[HSE06 hybrid DFT] Cd2AsI (I-42d), at 3 GPa: lattice parameter a = 6.305 Å, c lattice constant = 12.77 Å, crystallographic density D_x = 5.582 g/cc, ⟨d_NN⟩ = 2.644 Å, minimum distance from I to its nearest neighbors = 3.003 Å, distance from I to its farthest first-shell neighbor = 3.003 Å
[HSE06 hybrid DFT] Rb2PdF3Cl (Amm2): lattice parameter a = 3.867 Å, lattice parameter b = 10.01 Å, c lattice constant = 8.509 Å, crystallographic density D_x = 3.727 g/cc, ⟨d_NN⟩ = 2.280 Å, minimum distance from Rb to its nearest neighbors = 2.898 Å